First-principles data

formula & case & functional & binding energy (positive if they attract) (As_Si(+1) + O_C(+2) → As_Si–O_C(+3)) [eV] & binding energy (positive if they attract) (As_Si(+1) + O_C(+1) → As_Si–O_C(+2)) [eV] & binding energy (positive if they attract) (As_Si(+1) + O_C(0) → As_Si–O_C(+1)) [eV] \\
\hline
4H-carborundum & pair made of a substitutional O impurity at the C site and a substitutional As impurity at the Si site (OC–AsSi) & HSE06 & -1.65 & 0.38 & 2.09 \\